Sc3MgGa2 (P4/mmm) by r2SCAN => formation energy per atom -0.45 eV atom⁻¹